| formula | symmetry | method | shear modulus μ [GPa] | Young's modulus of elasticity [GPa] |
|---|---|---|---|---|
| Zr6ON | P-31c | DFT (r2SCAN) | 79 | 200 |
| Nb2PdS6 | No. 12 | r2SCAN+rVV10 | 27 | 68 |
| PbFeO(BO3) | No. 62 | r2SCAN+U | 37 | 95 |
| C10N2SeF6 | No. 4 | r2SCAN+rVV10 | 7 | 19 |
| SmCoGe | Pnma | DFT (r2SCAN) | 51 | 122 |
| Cu3W2O9 | Pnma | r2SCAN+U | 30 | 75 |
| Co21Al2B6 | Fm-3m | DFT (r2SCAN) | 93 | 245 |
| Bi2CoFeO6 | No. 146 | DFT (r2SCAN) | 61 | 158 |
| MgPdIn4 | No. 140 | DFT (r2SCAN) | 23 | 62 |
| Pd5Ag2Sn | No. 139 | DFT (r2SCAN) | 49 | 132 |
| KGd2CuS4 | No. 63 | DFT (r2SCAN) | 33 | 82 |
| CuZnScTe3 | C2/m | DFT (r2SCAN) | 21 | 53 |